First-principles data

When YAgSi [P-6m2] is calculated with DFT-r2SCAN, the formation energy from the elements is -0.55 eV atom⁻¹. We ran r²SCAN+rVV10 on InMg$_{2}$YTe$_{4}$ [R3m, no. 160] and found that its formation energy from the elements is -1.04 eV atom⁻¹. We ran DFT-r2SCAN on GaScO$_{3}$ [C2/m, no. 12] and found that its formation energy from the elements is -2.97 eV atom⁻¹. We ran DFT-r2SCAN on GaPdSr [Pnma, no. 62] and found that its formation energy from the elements is -0.68 eV atom⁻¹. We ran HSE06+D3 on potassium silver carbonate [P$\bar{6}$, no. 174] and found that its formation energy from the elements is -1.33 eV atom⁻¹. When SnIF [P3m1] is calculated with DFT-r2SCAN, the formation energy from the elements is -1.34 eV atom⁻¹. When BaBi3 [Pm-3m] is calculated with DFT-r2SCAN, the formation energy from the elements is -0.53 eV atom⁻¹. We ran vdW-DF3-opt2 on Mo$_{2}$NbIn$_{3}$S$_{6}$ [P$\bar{6}$2m, no. 189] and found that its formation energy from the elements is -0.83 eV atom⁻¹. When TlScO2 [Pmmn] is calculated with DFT-r2SCAN, the formation energy from the elements is -2.59 eV atom⁻¹. We ran r²SCAN+rVV10 on La6InGa [Pm] and found that its formation energy from the elements is -0.34 eV atom⁻¹. When ScS$_{2}$CN [P2$_{1}$/m, no. 11] is calculated with DFT (LDA), the formation energy from the elements is -0.85 eV atom⁻¹. When EuLi$_{2}$GeS$_{4}$ [I$\bar{4}$2m, no. 121] is calculated with DFT-r2SCAN, the formation energy from the elements is -1.42 eV atom⁻¹. When SrSmO(BO3) [R32] is calculated with DFT-r2SCAN, the formation energy from the elements is -3.28 eV atom⁻¹. We ran DFT-r2SCAN on PtLiH$_{3}$ [Pm$\bar{3}$m, no. 221] and found that its formation energy from the elements is -0.37 eV atom⁻¹. We ran DFT-r2SCAN on AgBaO$_{2}$ [P4/mmm, no. 123] and found that its formation energy from the elements is -1.62 eV atom⁻¹. When OsV$_{3}$Si$_{4}$ [R3, no. 146] is calculated with DFT-r2SCAN, the formation energy from the elements is -0.47 eV atom⁻¹. We ran vdW-DF-cx on distrontium cuprate [Immm, no. 71] and found that its formation energy from the elements is -2.24 eV atom⁻¹. When CsYO2 [I-42d] is calculated with DFT-r2SCAN, the formation energy from the elements is -2.81 eV atom⁻¹. When Ca$_{2}$SiC$_{2}$ [Ibam, no. 72] is calculated with DFT-r2SCAN, the formation energy from the elements is -0.10 eV atom⁻¹. In experiments on GeO2 (hexagonal, P3121), the formation enthalpy is -551 kJ/mol (298 K). When germanium dioxide [Pna2$_{1}$, no. 33] is calculated with r²SCAN+rVV10, the formation energy from the elements is -1.77 eV atom⁻¹. When TlRbCl$_{2}$ [R$\bar{3}$m, no. 166] is calculated with r²SCAN+rVV10, the formation energy from the elements is -1.72 eV atom⁻¹. When PbK$_{2}$H$_{2}$S$_{3}$ [C2, no. 5] is calculated with DFT-r2SCAN, the formation energy from the elements is -0.82 eV atom⁻¹. When Ir$_{3}$Nb$_{3}$As$_{4}$ [R3m, no. 160] is calculated with DFT-r2SCAN, the formation energy from the elements is -0.42 eV atom⁻¹. We ran DFT-r2SCAN on Nb$_{2}$BAs [P$\bar{6}$m2, no. 187] and found that its formation energy from the elements is -0.36 eV atom⁻¹.